DFT results

crystal & symmetry & theory & shear modulus G [GPa] & Young's modulus of elasticity [GPa] & Poisson's ratio & ρ_calc [g/cm^3] & B [GPa] & universal elastic anisotropy index \\
\hline
rhombohedral Na2Hg(CO3)2 & No. 148 & DFT (r2SCAN) & 15.3 & 42.6 & 0.39 & 4.67 & 63.0 & 2.5 \\